Calculated properties

crystal  case  theory  remark  energy relative to the polar phase [meV per 4-atom cell]
2D SnGeS2 (SnS prototype), top Ge+S, bottom Sn+S  displacement oriented along the diagonal, cell and atoms relaxed  DFT-PBEsol  not checked against measurements  17.76